First-principles data

r2SCAN meta-GGA predicts that AlSc<sub>2</sub> in P6<sub>3</sub>/mmc, No. 194 has a width of the hyperbolic energy window of 0.00 eV, a chroma √(a*² + b*²) of 4, a L* of 73, a red–green coordinate a* of 3, a b* color value (+ yellow, − blue) of 3 and a lowest principal plasma energy of 2.67 eV.

r2SCAN meta-GGA gives Pt<sub>3</sub>Sb<sub>2</sub> in Ibam, No. 72 a width of the hyperbolic energy window of 0.00 eV, a chroma √(a*² + b*²) of 4, a L* of 78, a red–green coordinate a* of 1, a b* color value (+ yellow, − blue) of 3 and a lowest principal plasma energy of 3.68 eV.

r2SCAN meta-GGA gives Pb<sub>2</sub>CdCa in P4/mmm, No. 123 a width of the hyperbolic energy window of 0.00 eV, a chroma √(a*² + b*²) of 6, a L* of 89, a red–green coordinate a* of 1, a b* color value (+ yellow, − blue) of 6 and a lowest principal plasma energy of 6.83 eV.

r2SCAN meta-GGA predicts that nisbite (nickel diantimonide) has a width of the hyperbolic energy window of 0.00 eV, a chroma √(a*² + b*²) of 0.00, a L* of 84, a red–green coordinate a* of 0.00, a b* color value (+ yellow, − blue) of 0.00 and a lowest principal plasma energy of 4.42 eV.

r2SCAN+rVV10 gives In<sub>7</sub>CdRb in P4/mmm, No. 123 a width of the hyperbolic energy window of 0.00 eV, a chroma √(a*² + b*²) of 1, a L* of 90, a red–green coordinate a* of 0.00, a b* color value (+ yellow, − blue) of 1 and a lowest principal plasma energy of 4.67 eV.

r2SCAN meta-GGA gives gamma titanium aluminide a width of the hyperbolic energy window of 0.00 eV, a chroma √(a*² + b*²) of 1, a L* of 76, a red–green coordinate a* of 1, a b* color value (+ yellow, − blue) of 0.00 and a lowest principal plasma energy of 3.67 eV.

r2SCAN+rVV10 gives Bi<sub>2</sub>TlLi<sub>2</sub> in I4mm, No. 107 a width of the hyperbolic energy window of 0.68 eV, a chroma √(a*² + b*²) of 5, a L* of 88, a red–green coordinate a* of -1, a b* color value (+ yellow, − blue) of 5 and a lowest principal plasma energy of 1.87 eV.

r2SCAN meta-GGA gives Rh<sub>2</sub>KAs<sub>2</sub> in I4/mmm, No. 139 a width of the hyperbolic energy window of 0.05 eV, a chroma √(a*² + b*²) of 6, a L* of 70, a red–green coordinate a* of -5, a b* color value (+ yellow, − blue) of -4 and a lowest principal plasma energy of 1.46 eV.

r2SCAN+rVV10 predicts that Bi<sub>8</sub>CuPt<sub>3</sub> in R-3, No. 148 has a width of the hyperbolic energy window of 0.00 eV, a chroma √(a*² + b*²) of 2, a L* of 85, a red–green coordinate a* of -2, a b* color value (+ yellow, − blue) of 1 and a lowest principal plasma energy of 3.67 eV.

r2SCAN+rVV10 predicts that BaPdBi2 in P4/nmm has a width of the hyperbolic energy window of 0.08 eV, a chroma √(a*² + b*²) of 18, a L* of 71, a red–green coordinate a* of 5, a b* color value (+ yellow, − blue) of 18 and a lowest principal plasma energy of 1.28 eV.

r2SCAN meta-GGA gives Al<sub>3</sub>MgSr<sub>2</sub> in P6<sub>3</sub>/mmc, No. 194 a width of the hyperbolic energy window of 0.00 eV, a chroma √(a*² + b*²) of 3, a L* of 82, a red–green coordinate a* of 1, a b* color value (+ yellow, − blue) of 2 and a lowest principal plasma energy of 3.01 eV.

r2SCAN meta-GGA gives GaCoTh in P-62m, No. 189 a width of the hyperbolic energy window of 0.00 eV, a chroma √(a*² + b*²) of 2, a L* of 79, a red–green coordinate a* of 2, a b* color value (+ yellow, − blue) of -1 and a lowest principal plasma energy of 2.74 eV.